DFT results

Crystal	Case	Theory	Peak magnitude of the restoring force acting on the H recoil [eV/Å]	Vertical distance risen by H at the point of strongest force [Å]	Angle between the flight direction and the surface normal as the H comes clear [°]	Lateral kinetic energy of the H atom as it clears the surface [eV]	Substrate kinetic energy as the hydrogen atom escapes from the surface [eV]	Maximum substrate atom displacement at the moment of H escape [Å]
HCl-modified Ge(100) (1.6 HCl nm⁻² added to the bare p(2×2) buckled-dimer surface)	recoil ejection of H from the surface, H atom 0.51 Å below the topmost atom, with 1 H-Ge bond to the surface, 3.286 eV recoil along the outward surface normal, 1.28 nm² cell, 0 K, single trajectory	r2SCAN molecular dynamics	2.72	0.53	25	0.04	0.02	0.03